With r2SCAN+rVV10, we obtain for K3OBr in P4/mbm a calculated band gap E_g of 1.34 eV. With HSE, we obtain for Mg2SrI6 in C2/m a calculated band gap E_g of 4.32 eV. With HSE, we obtain for Na2CoH2P2O6 in P2_12_12_1 a calculated band gap E_g of 4.91 eV. With HSE, we obtain for TiTl3OF5 in P1 a calculated band gap E_g of 4.78 eV. Calculations on CoBiNaCl6 in P-31c with r2SCAN+U+rVV10 yield a calculated band gap E_g of 3.14 eV. Calculations on Sr2Ca6Mn8O21 in P1 with r2SCAN+U yield a calculated band gap E_g of 0.00 eV. Calculations on C16H32N8O4PtS4 in P-1 with HSE yield a calculated band gap E_g of 3.59 eV. Calculations on PdAgCs2Cl5 in P4/mmm with r2SCAN+rVV10 yield a calculated band gap E_g of 0.65 eV. Calculations on CsSmMnSe3 in Cmcm with HSE (remark: 4f levels left out) yield a calculated band gap E_g of 2.88 eV. With HSE, we obtain for Na2MnSe3 in C2/m a calculated band gap E_g of 0.71 eV. Calculations on SrAgTeF in P4/nmm with GW (G0W0 from r2SCAN) yield a calculated band gap E_g of 2.58 eV. With HSE, we obtain for ZnHgF6 in P-1 a calculated band gap E_g of 0.44 eV. With r²SCAN, we obtain for Ga4PdBa4 in P4_2/nmc a calculated band gap E_g of 0.15 eV. Calculations on Tl2Mn3Te6 in C2/m with r2SCAN+rVV10 yield a calculated band gap E_g of 0.00 eV. Calculations on SrFeTeO6 in P-31c with HSE yield a calculated band gap E_g of 1.50 eV. With HSE, we obtain for Rb2MnTiS4 in Fddd a calculated band gap E_g of 2.19 eV. With HSE, we obtain for BaAu2SbAs in P21/m a calculated band gap E_g of 0.00 eV. With HSE, we obtain for Li2P2S6 in C2/m a calculated band gap E_g of 2.87 eV. Calculations on Bi2RhCoZr2 in Pm with r²SCAN yield a calculated band gap E_g of 0.89 eV. With GW (G0W0 from r2SCAN), we obtain for RhFe3Zn2O8 in R-3m a calculated band gap E_g of 2.09 eV. With r²SCAN, we obtain for CdEuB5O10 in P2_1/c a calculated band gap E_g of 0.50 eV. With HSE, we obtain for Rh2SeSBr2 in Cm a calculated band gap E_g of 1.78 eV. With HSE, we obtain for ZrCs2I2Br4 in I4/mmm a calculated band gap E_g of 3.13 eV. With r²SCAN, we obtain for Ga6Cr2Zr3 in Pmmn a calculated band gap E_g of 0.00 eV. With HSE, we obtain for TlLiO in R-3m a calculated band gap E_g of 2.11 eV. Calculations on Ga2InMg4 in P1 with r²SCAN yield a calculated band gap E_g of 0.00 eV. Calculations on CuPt3La4 in Pm with r²SCAN yield a calculated band gap E_g of 0.00 eV. With r²SCAN, we obtain for Ti2Ni2Sn in P42/mnm a calculated band gap E_g of 0.00 eV. Calculations on Ga2CuTi3 in P4/mmm with r²SCAN yield a calculated band gap E_g of 0.00 eV. Calculations on CrBaLiF6 in P2_1/c with HSE yield a calculated band gap E_g of 5.90 eV. With HSE, we obtain for KHClF in Ima2 a calculated band gap E_g of 6.53 eV. Calculations on RbK2MoO4 in Fmm2 with r2SCAN+U yield a calculated band gap E_g of 1.81 eV.